First-principles data

HSE06 hybrid DFT predicts that HfTiMo₂N₂ [Pm] (under +2.25% shear between [001] and [010]) has a calculated electronic band gap of 0.0 eV.
rSCAN predicts that BiSbSi₂O₇ [C2] has a calculated electronic band gap of 2.6 eV.